{"compound": "L10 TiIr", "method": "AM05", "D(E) averaged from about 0.2 eV below to about 0.2 eV above E_F [states/eV per atom]": 0.981, "average Fermi velocity [10⁵ m/s]": 4.254}
{"compound": "trigonal HfNb₂Mo₃N₆", "space_group": "P312", "method": "MACE-MPA-0 (machine-learned potential)", "remark": "without LO-TO splitting", "maximum zone-center phonon frequency (no LO-TO splitting) [cm⁻¹]": 569}
{"compound": "cubic In₄BiP₃", "space_group": "P4̄3m", "method": "r2SCAN meta-GGA", "modulus of rigidity (Hill average) [GPa]": 27.54, "Young's modulus (Voigt–Reuss–Hill average) [GPa]": 71.11, "ω_max(Γ) of the simulation cell [cm⁻¹]": 290.6, "InP–InBi mixing energy (F4̄3m endmembers as reference) [meV atom⁻¹]": 74.18, "polycrystalline Poisson's ratio ν (Hill average)": 0.291, "aggregate compressional wave velocity V_P [km/s]": 4.111}
{"compound": "orthorhombic Ca₂ThTe₄", "space_group": "Cmmm", "method": "HLE17", "calculated bandgap energy [eV]": 1.76}
{"compound": "VFe4AlSi2", "space_group": "R-3m", "method": "PET-OMat-S (machine-learned potential)", "enthalpy of formation [eV/atom]": -0.54}
{"compound": "cubic Cr₃Ge", "space_group": "Pm3̄n", "method": "SevenNet-l3i5 (machine-learned potential)", "V/N [Å³ per atom]": 12.1}
{"compound": "monoclinic ordered Ba₀.₅Sr₁.₅CdSb₂", "space_group": "Cm", "method": "HSE06 hybrid DFT", "average bond length from Ba to its 5 closest atoms [Å]": 3.462, "average bond length from Sr to its 5 closest atoms [Å]": 3.387}
{"compound": "Ga2Sb2SeSTe4", "space_group": "P2/m", "method": "HSE06+D3(BJ)", "modulus of rigidity (Hill average) [GPa]": 20.28, "Young's modulus (Voigt–Reuss–Hill average) [GPa]": 52.53, "polycrystalline Poisson's ratio ν (Hill average)": 0.295}
{"compound": "Au2ZnGa2", "space_group": "P-3m1", "method": "r2SCAN meta-GGA", "enthalpy of formation [eV/atom]": -0.17}
{"compound": "tetragonal ordered AuMg₀.₅Zn₀.₅", "space_group": "P4/mmm", "method": "r2SCAN meta-GGA", "D(E) averaged from about 0.2 eV below to about 0.2 eV above E_F [states/eV per atom]": 0.231}
{"compound": "tetragonal ordered NaAgBr₁.₅I₀.₅", "space_group": "P4/mmm", "method": "r²SCAN+SOC", "V/N [Å³ per atom]": 26.6}
{"compound": "orthorhombic Sc₂TiN", "space_group": "Immm", "method": "PBEsol+DMFT", "highest long-lived on-site d-electron moment in the paramagnetic (PM) phase [μ_B]": 0.166, "largest unscreened (instantaneous) d-shell local moment [μ_B]": 1.567, "mass enhancement m*/m": 1.101}
{"compound": "MgRuGe2O6", "space_group": "C2/m", "system": "on the lattice of MgRuPb2O6", "method": "r2SCAN meta-GGA", "remark": "doubtful; without LO-TO splitting", "maximum zone-center phonon frequency (no LO-TO splitting) [cm⁻¹]": 577}
{"compound": "rhombohedral ordered Mg₀.₅Hg₀.₅O", "space_group": "R3̄m", "method": "MACE-MPA-0 (machine-learned potential)", "V/N [Å³ per atom]": 14.0}
{"compound": "NaNCO", "space_group": "Cmcm", "method": "GW (G0W0@PBE)", "calculated direct band gap [eV]": 8.138}
{"compound": "orthorhombic HfTi₂V₆Mn₃", "space_group": "Immm", "system": "(001)-plane biaxial strain: -1.2%", "method": "PET-OMat-S (machine-learned potential)", "frequency of the lowest Γ-point optical mode (negative values denote imaginary frequencies) [cm⁻¹]": 124.8}
{"compound": "monoclinic ordered Cd₀.₇₅Hg₀.₂₅S₀.₂₅Se₀.₇₅", "space_group": "Pm", "method": "HSE06 hybrid DFT", "V/N [Å³ per atom]": 28.3}
{"compound": "Gd4Pd3PtBi4", "space_group": "P-43m", "method": "DFT (PBEsol)", "V/N [Å³ per atom]": 24.7}
{"compound": "hexagonal AgAuAl₂O₄", "space_group": "P6̄m2", "method": "HSE06 hybrid DFT", "calculated bandgap energy [eV]": 1.41}
{"compound": "GaN", "method": "DFT (PBEsol)", "frequency of the lowest Γ-point optical mode (negative values denote imaginary frequencies) [cm⁻¹]": 136.1, "relative permittivity ε_r (electronic contribution, averaged over directions)": 5.859, "long-wavelength index of refraction (isotropic average)": 2.421, "measured": "electronic permittivity 5.35 (wurtzite, high-frequency), refractive index 2.5 (298 K)"}
{"compound": "triclinic Ge₄S₇O", "space_group": "P1", "method": "r2SCAN meta-GGA", "hole eff. mass (directional harmonic avg.) [m_0]": 0.810, "ω_max(Γ) of the simulation cell [cm⁻¹]": 789.0, "GeO₂–GeS₂ mixing energy (P41212 endmembers as reference) [meV atom⁻¹]": 29.07}
{"compound": "ScHfP2", "space_group": "P4/mmm", "method": "HSE06 hybrid DFT", "frequency of the lowest Γ-point optical mode (negative values denote imaginary frequencies) [cm⁻¹]": 124.3}
{"compound": "triclinic AgCuCdSnSe₂S₂", "space_group": "P1", "method": "PET-OMat-S (machine-learned potential)", "modulus of rigidity (Hill average) [GPa]": 17.54, "Young's modulus (Voigt–Reuss–Hill average) [GPa]": 47.24, "ω_max(Γ) of the simulation cell [cm⁻¹]": 287.9, "AgCuCdSnSe₄–AgCuCdSnS₄ mixing energy (I4̄ endmembers as reference) [meV atom⁻¹]": 1.602, "polycrystalline Poisson's ratio ν (Hill average)": 0.347, "aggregate compressional wave velocity V_P [km/s]": 3.806}
{"compound": "monoclinic As₂SeSBr₂", "space_group": "Pm", "method": "AFQMC", "crystal binding energy relative to isolated atoms [eV/atom]": 2.676}
{"compound": "orthorhombic ordered W₀.₂₅Mo₀.₇₅N", "space_group": "Cmm2", "method": "HSE06 hybrid DFT", "V/N [Å³ per atom]": 9.9}
{"compound": "hexagonal MoN", "space_group": "P6₃/mmc", "method": "WC", "D(E) averaged from about 0.2 eV below to about 0.2 eV above E_F [states/eV per atom]": 0.386}
{"compound": "monoclinic Y₅Ta₂O₁₂", "space_group": "C2/m", "method": "HSE06 hybrid DFT", "remark": "doubtful: a missing or small moment may come from starting with too little spin, or none", "D(E) averaged from about 0.4 eV below to about 0.4 eV above E_F [states/eV per atom]": 0.053}
{"compound": "rhombohedral MoBr₆", "space_group": "R3̄", "system": "P = 8 GPa", "method": "DFT-LDA", "remark": "without LO-TO splitting", "maximum zone-center phonon frequency (no LO-TO splitting) [cm⁻¹]": 262}
{"compound": "rhombohedral ZnAl₂HfO₆", "space_group": "R3", "method": "MACE-MPA-0 (machine-learned potential)", "enthalpy of formation [eV/atom]": -2.92}
{"compound": "monoclinic TlTeO₃F", "space_group": "P2₁/m", "method": "r2SCAN meta-GGA", "crystal density [g/cm3]": 6.461, "mean distance to the closest neighbouring atom [Å]": 1.997, "length of lattice vector a [Å]": 4.522, "unit-cell edge length b [Å]": 7.098, "unit cell dimension c [Å]": 6.471, "conventional-cell β [deg]": 99.05}
{"compound": "wurtz-stannite Ag₂CdSiS₄", "system": "under +3.6% shear between [010] and [100]", "method": "PBE0-1/3", "frequency of the lowest Γ-point optical mode (negative values denote imaginary frequencies) [cm⁻¹]": 35.45}
{"compound": "rhombohedral ordered AlP₀.₂As₀.₈", "space_group": "R3m", "method": "PET-OMAD-S+D3(BJ) (machine-learned potential)", "B_0 [GPa]": 76}